Simulation summary

triclinic Ge4SeS3 (P1) | r2SCAN+rVV10 | formation energy -0.23 eV/atom
In5Al3P4Sb4 (R3m) | PET-OMat-S+D3(BJ) (machine-learned potential) | formation energy -0.11 eV/atom
tetragonal Cd-Ta-Ni compound CdTaNi2 (P4/mmm) | AM05 | formation energy -0.14 eV/atom
rhombohedral titanium niobium silicide (Ti2Nb2Si3) (R-3m) | GGA-PBEsol | formation energy -0.33 eV/atom
CdSn3TeSe3 (Amm2) | optB88-vdW (remark: doubtful: it includes the strain energy of another functional's geometry) | formation energy -0.47 eV/atom
tetragonal tantalum vanadium silicide (TaVSi) (P4/nmm) | SevenNet-0 (machine-learned potential) | formation energy -0.60 eV/atom
rhombohedral Ge4SeF6 (R3) | r2SCAN+rVV10 | formation energy -1.79 eV/atom
Zr2IrNi3 (R-3m) | r²SCAN | formation energy -0.57 eV/atom
orthorhombic Pt-Sn compound PtSn4 (Ccce) | HSE (remark: doubtful: it includes the strain energy of another functional's geometry) | formation energy -0.30 eV/atom
tetragonal calcium palladium aluminum germanide (CaPdAl2Ge) (I4mm) | HSE | formation energy -0.78 eV/atom
tetragonal Ti2MnPt2CuGa2 (P-4m2) | MACE-MPA-0 (machine-learned potential) | formation energy -0.58 eV/atom
orthorhombic Fe-Co-Ni-Pt compound FeCo2Ni2Pt (Amm2), Amm2 order with 50% unlike pairs | r²SCAN | formation energy -0.12 eV/atom
FeCu3Ni3 (R3m) | r²SCAN (remark: doubtful: it includes the strain energy of another functional's geometry) | formation energy 0.04 eV/atom
Zr2Ag2Mg3Sn (Fmmm) | HSE | formation energy -0.15 eV/atom
tetragonal Cr-Pt-Zn compound CrPt2Zn (P4/mmm) | GGA-PBEsol | formation energy -0.40 eV/atom
trigonal GaAl3P3As (P3m1) | r2SCAN+D3(BJ) | formation energy -0.63 eV/atom
C10H10F6IN2P (C2/m) | r2SCAN+D3(BJ) | formation energy -0.74 eV/atom
monoclinic potassium lithium zinc oxide (KLiZn3O4) (Cm) | RPA@r2SCAN | formation energy -1.77 eV/atom
orthorhombic hafnium rhodium germanide (HfRhGe) (Pnma) | r²SCAN | formation energy -0.93 eV/atom
monoclinic Mg3LuTi2N3O3 (C2/m) | HSE | formation energy -2.08 eV/atom
tetragonal Ca-Mg-Sn-Al compound CaMgSn2Al (I-4m2) | optPBE-vdW | formation energy -0.29 eV/atom
tetragonal W-Zn-Al compound WZnAl2 (I-4m2) | optB88-vdW | formation energy -0.11 eV/atom
orthorhombic RuCo2NiPtAl5 (Amm2) | SOGGA (remark: doubtful: it includes the strain energy of another functional's geometry) | formation energy -0.69 eV/atom
monoclinic Ba-Zn-In compound Ba2Zn2In (C2/c) | GGA-PBEsol | formation energy -0.27 eV/atom